4H-SiC, Al_{Si}–B_{C} pair, 4H polytype, charge -1, spin 1/2, on the hexagonal site of Si and the quasi-cubic site of C, about Cs symmetry, nucleus: Si with 3 C at 1.89 to 1.90 Å and 1 B at 1.91 Å, 1.91 Å from the atom with the most spin by HSE (remark: the isotropic part lacks core polarization) -> isotropic ²⁹Si hyperfine coupling a 21.9 MHz, axial ²⁹Si hyperfine coupling b (A∥ = a + 2b) 1.13 MHz